First-principles data

Formula & Space group & Method & Result \\
\hline
K3Tl3PbBr8 & R-3m & r2SCAN+rVV10 & electrons per atom (filled shells, K 3p) 6.0; band centre from the valence band top (filled shells, K 3p) -12.20 eV; electrons per atom (filled shells, Tl 6s) 2.0; band centre from the valence band top (filled shells, Tl 6s) -3.28 eV; electrons per atom (filled shells, Tl 6p) 0.8; electrons per atom (filled shells, Pb 6s) 2.0 \\
monoclinic GaN$_{3}$H$_{9}$F$_{3}$ & P2$_{1}$/c & r2SCAN+rVV10 & electrons per atom (filled shells, H 1s) 0.5; band centre from the valence band top (filled shells, H 1s) -5.49 eV; electrons per atom (filled shells, F 2p) 5.7; band centre from the valence band top (filled shells, F 2p) -1.94 eV \\
hexagonal Nd$_{3}$TiSb$_{5}$ (neodymium titanium antimonide) & P6$_{3}$/mcm & r2SCAN+rVV10 & electrons per atom (filled shells, Nd 5d) 2.2; electrons per atom (filled shells, Ti 3d) 2.9; band centre from the Fermi level (filled shells, Ti 3d) -1.94 eV; electrons per atom (filled shells, Sb 5s) 1.6; band centre from the Fermi level (filled shells, Sb 5s) -9.42 eV; electrons per atom (filled shells, Sb 5p) 3.6 \\
orthorhombic Ag$_{3}$ReCl$_{8}$ (silver rhenium chloride) & C222 & r2SCAN+rVV10 & electrons per atom (filled shells, Ag 4d) 9.8; band centre from the Fermi level (filled shells, Ag 4d) -2.58 eV; electrons per atom (filled shells, Re 5d) 4.9; band centre from the Fermi level (filled shells, Re 5d) -3.63 eV; electrons per atom (filled shells, Cl 3p) 5.4; band centre from the Fermi level (filled shells, Cl 3p) -3.30 eV \\
hexagonal Y$_{8}$PdS$_{3}$ (yttrium palladium sulfide) & P6$_{3}$mc & r2SCAN+rVV10 & electrons per atom (filled shells, Y 4d) 2.0; band centre from the Fermi level (filled shells, Y 4d) -1.91 eV; electrons per atom (filled shells, Pd 4d) 9.2; band centre from the Fermi level (filled shells, Pd 4d) -3.96 eV; electrons per atom (filled shells, S 3p) 4.6; band centre from the Fermi level (filled shells, S 3p) -5.19 eV \\
trigonal KTlSnF$_{6}$ (potassium thallium tin fluoride) & P$\bar{3}$1c & DFT-r2SCAN & electrons per atom (filled shells, Sn 5s) 0.5; band centre from the valence band top (filled shells, Sn 5s) -6.29 eV; electrons per atom (filled shells, Sn 5p) 0.7; band centre from the valence band top (filled shells, Sn 5p) -3.94 eV; electrons per atom (filled shells, F 2p) 5.6; band centre from the valence band top (filled shells, F 2p) -2.49 eV \\
triclinic Fe$_{7}$As$_{6}$O$_{24}$ & P$\bar{1}$ & r2SCAN+U & electrons per atom (filled shells, Fe 3d) 5.8; band centre from the valence band top (filled shells, Fe 3d) -5.39 eV; electrons per atom (filled shells, As 4s) 0.5; band centre from the valence band top (filled shells, As 4s) -10.40 eV; electrons per atom (filled shells, As 4p) 1.2; band centre from the valence band top (filled shells, As 4p) -6.44 eV \\
hexagonal ordered Ti$_{3}$Ga$_{0.5}$Al$_{0.5}$ & P$\bar{6}$m2 & DFT-r2SCAN & electrons per atom (filled shells, Ti 3d) 2.9; band centre from the Fermi level (filled shells, Ti 3d) -1.20 eV; electrons per atom (filled shells, Ga 4s) 1.2; band centre from the Fermi level (filled shells, Ga 4s) -6.85 eV; electrons per atom (filled shells, Ga 4p) 2.7; band centre from the Fermi level (filled shells, Ga 4p) -2.47 eV \\